First-principles data

Calculations on KH2N [P21/m] with HSEsol yield a theoretical band gap of 3.47 eV.